DFT results

Formula; System; Method; Remark; Result
bare diamond(100), with symmetric dimers (2×1); "Cl atom (bonded to Hf; Cl-Hf 2.31 Å; one of 2 alike) of intact adsorbed HfCl4, coverage 0.99 per nm²"; r²SCAN ΔSCF on r²SCAN+rVV10 geometries; "not checked against measurements; a lower magnetic state wasn't used"; "Cl 2p3/2 binding energy shift relative to Cl bonded to Hf in gas-phase HfCl4 -1.44 eV; initial-state component of the Cl 2p3/2 binding energy shift with respect to Cl bound to Hf in gaseous HfCl4 -0.03 eV; final-state component ΔE_final of the Cl 2p3/2 shift from Cl bonded to Hf in HfCl4 gas -1.41 eV"
bare Cu(111); "Cl atom (bonded to 3 Cu of the surface; one of 2 alike) of the adsorbed product of the step SiH2Cl* → SiH2* + Cl* (earlier: SiH2Cl2 dissociates at its bond to Cl), coverage 1.14 per nm²"; r²SCAN ΔSCF on r²SCAN+rVV10 geometries; "not checked against measurements; the product may have lower forms"; "BE(Cl 2p3/2) + Φ(adsorbate-free surface) − BE(Cl 2p3/2, Cl bonded to Si in SiH2Cl2 gas) -3.36 eV; Cl 2p3/2 BE shift, initial-state part (adsorbate-free surface WF added, reference: Cl bonded to Si in gas-phase SiH2Cl2) 0.06 eV; Cl 2p3/2 BE shift due to final-state effects, referenced to Cl bound to Si in SiH2Cl2 vapor (WF of the adsorbate-free surface added to the BE) -3.42 eV"
hydroxyl-terminated hexagonal La2O3(0001) with a surface OH density of 10.0 nm⁻²; "Cl atom (in AlCl2; bonded to Al; accepting an H bond from O; one of 2 alike) of the adsorbed product of the step O-H* + AlCl3 → O-AlCl2* + HCl, θ = 0.83 nm⁻²"; HSE06 ΔSCF on r²SCAN+rVV10 geometries; "not checked against measurements; one of several forms of this termination; the surface is metastable, as it has a lower form; the product may have lower forms; a little less sure, as it converged slowly"; Cl 2p3/2 binding energy shift relative to Cl bonded to Al in gas-phase AlCl3 -3.42 eV
adsorbate-free Pt(111); "Cl atom (in Cl4Ta; bonded to Ta; one of 2 alike) of the adsorbed product of the step TaCl5 → TaCl4* + Cl*, θ = 0.94 nm⁻²"; r²SCAN ΔSCF on r²SCAN+rVV10 geometries; "not checked against measurements; the program warned about the relaxation's electronic state; the product may have lower forms"; "ΔEB(Cl 2p3/2) + Φ(adsorbate-free surface), relative to the average over 5 Cl bonded to Ta in gaseous TaCl5 -2.21 eV; initial-state part of the Cl 2p3/2 shift (relative to Cl bonded to Ta in gaseous TaCl5, a mean over 5 such atoms, after adding the adsorbate-free surface's work function) -0.12 eV; final-state (screening) part of the Cl 2p3/2 shift (relative to Cl bonded to Ta in gaseous TaCl5, a mean over 5 such atoms, after adding the adsorbate-free surface's work function) -2.09 eV"
AlN (10-10) face with all top aluminum sites singly occupied by NH2 and all top nitrogen sites singly occupied by hydrogen; "Cl atom (bonded to Ti; one of 4 alike) of intact adsorbed TiCl4, θ = 1.08 nm⁻²"; HSE06 ΔSCF on r²SCAN+rVV10 geometries; not checked against measurements; Cl 2p3/2 binding energy shift relative to Cl bonded to Ti in gas-phase TiCl4 -3.66 eV
Ir(111) with a quarter monolayer of O adsorbed at fcc hollows in a (2×2) pattern; "Cl atom (in C2H6ClSi; bonded to Si, and to Ir of the surface) of reacted SiMe2Cl2 (split into C2H6ClSi (on Ir and O) and Cl (on Ir)), θ = 0.98 nm⁻²"; RPBE ΔSCF on r²SCAN+rVV10 geometries; "not checked against measurements; other products may be lower"; core-level Cl 2p3/2 binding-energy shift (relative to Cl bonded to Si in gaseous SiMe2Cl2, after adding the adsorbate-free surface's work function) -1.22 eV
clean Si-Co-Si trilayer-terminated CoSi2(111); "Cl atom (bonded to W, and to Si of the surface; one of 3 alike) of intact adsorbed WCl5, θ = 0.91 nm⁻²"; PBEsol ΔSCF on r²SCAN+rVV10 geometries; "not checked against measurements; may be in another magnetic state; at best metastable, as a reacted form is lower"; BE(Cl 2p3/2) + Φ(adsorbate-free surface) − BE(Cl 2p3/2, Cl bonded to H in HCl gas) -3.29 eV
clean TiN(100) surface; Cl atom (bonded to Ti of the surface) of reacted SiMeCl3 (split into CH3Cl2Si (on Ti) and Cl (on Ti)), θ = 0.86 nm⁻²; r²SCAN ΔSCF on r²SCAN+rVV10 geometries; "not checked against measurements; other products may be lower"; "core-level Cl 2p3/2 binding-energy shift (relative to Cl bonded to Si in gaseous SiMeCl3, after adding the adsorbate-free surface's work function) -5.49 eV; initial-state part of the Cl 2p3/2 shift (relative to Cl bonded to Si in gaseous SiMeCl3, after adding the adsorbate-free surface's work function) -2.97 eV; final-state (screening) part of the Cl 2p3/2 shift (relative to Cl bonded to Si in gaseous SiMeCl3, after adding the adsorbate-free surface's work function) -2.52 eV"
amorphous HfO2 with a surface fluorine density of 6.7 nm⁻²; Cl atom (bonded to Si, and to Hf of the surface) of intact adsorbed SiCl4, θ = 0.84 nm⁻²; PBEsol ΔSCF on r²SCAN+rVV10 geometries; "not checked against measurements; one small patch, and a learned potential made the glass; the surface is metastable, as it has a lower form; at best metastable, as a reacted form is lower"; Cl 2p3/2 binding energy shift relative to Cl bonded to Si in gas-phase SiCl4 -0.16 eV
clean Si(111)(2×2), adatom–rest-atom model; "Cl atom (in ClH2Si; bonded to Si) of reacted SiH2Cl2 (split into ClH2Si (on Si) and Cl (on Si)), θ = 0.65 nm⁻²"; HSE06 ΔSCF on r²SCAN+rVV10 geometries; "not checked against measurements; the real surface's full reconstruction is left out; other products may be lower"; Cl 2p3/2 binding energy shift relative to Cl bonded to Si in gas-phase SiH2Cl2 -2.05 eV
clean, distorted cubic TaN(100) surface; "Cl atom (in ClSi; bonded to Si, and to Ta of the surface) of reacted SiCl2 (split into ClSi (on N and Ta) and Cl (on Ta)), θ = 0.65 nm⁻²"; RPBE ΔSCF on r²SCAN+rVV10 geometries; "not checked against measurements; the thin slab distorts; the surface is metastable, as it has a lower form; includes a rearrangement of the slab; the slab is probably too thin, so it may be 0.4 eV off; other products may be lower"; BE(Cl 2p3/2) + Φ(adsorbate-free surface) − BE(Cl 2p3/2, Cl bonded to Si in SiCl2 gas) -3.42 eV
adsorbate-free Al(111); "Cl atom (in Cl4Ta; bonded to Ta; one of 2 alike) of the adsorbed product of the step TaCl5 → TaCl4* + Cl*, θ = 0.91 nm⁻²"; r²SCAN ΔSCF on r²SCAN+rVV10 geometries; "not checked against measurements; the product may have lower forms"; "ΔEB(Cl 2p3/2) + Φ(adsorbate-free surface), relative to the average over 5 Cl bonded to Ta in gaseous TaCl5 -3.47 eV; initial-state part of the Cl 2p3/2 shift (relative to Cl bonded to Ta in gaseous TaCl5, a mean over 5 such atoms, after adding the adsorbate-free surface's work function) -1.23 eV; final-state (screening) part of the Cl 2p3/2 shift (relative to Cl bonded to Ta in gaseous TaCl5, a mean over 5 such atoms, after adding the adsorbate-free surface's work function) -2.24 eV"
bare Rh(111); "Cl atom (bonded to Ta, and to Rh of the surface; one of 2 alike) of intact adsorbed TaCl5, coverage 1.01 per nm²"; RPBE ΔSCF on r²SCAN+rVV10 geometries; not checked against measurements; ΔEB(Cl 2p3/2) + Φ(adsorbate-free surface), relative to the average over 5 Cl bonded to Ta in gaseous TaCl5 -2.08 eV
low-cristobalite SiO2 (101) facet terminated by single silanols at 4.9/nm²; "Cl atom (in C2H5Cl3W; bonded to W; accepting an H bond from O; one of 3 alike) of the adsorbed product of the step O-WCl4* + BEt3 → O-WEtCl3* + BEt2Cl (earlier: WCl5 binds at O-H and loses Cl as HCl), θ = 0.61 nm⁻²"; HSE06 ΔSCF on r²SCAN+rVV10 geometries; "not checked against measurements; the product may have lower forms"; Cl 2p3/2 binding energy shift relative to Cl bonded to H in gas-phase HCl -2.57 eV
Ge(100)-(2×1) with every dimer capped by one OH and one H, the OH groups aligned on one side of the row; "Cl atom (bonded to Hf; one of 4 alike) of intact adsorbed HfCl4, θ = 0.78 nm⁻²"; PBEsol ΔSCF on r²SCAN+rVV10 geometries; "not checked against measurements; at best metastable, as a reacted form is lower"; Cl 2p3/2 binding energy shift relative to Cl bonded to Hf in gas-phase HfCl4 -3.09 eV